crystal & case & method & remark & O 1s core-level binding energy (CLBE, from the surface's pre-adsorption vacuum level, aligned to one measured peak) [eV] & O 1s BE shift from the substrate signal [eV] \\
\hline
amorphous HfO$_{2}$ with 6.7 OH groups/nm² & surface O atom (bonded to Hf, and to Hf of the adsorbate; level with the adsorbate-free surface's top heavy atom) beside the adsorbed product of the step O-Hf(NMe2)3* + H2O → O-Hf(NMe2)2(OH)* + HNMe2 (earlier: Hf(NMe2)4 binds at O-H and loses NMe2 as HNMe2), surface concentration Γ = 0.84 nm⁻² & PBEsol ΔSCF on r2SCAN+rVV10 geometries & its lab check passed, but had no case like this; one small patch, and a learned potential made the glass; the product may have lower forms & 534.59 & 0.08 \\